Calculated properties

At the LDA level, AgCuZnSiTe₂Se₂ (P1) shows a formation energy from the elements of -0.2 eV/atom.
At the WC level, BaLa₂Cd (P4mm) shows a formation energy from the elements of -0.1 eV/atom.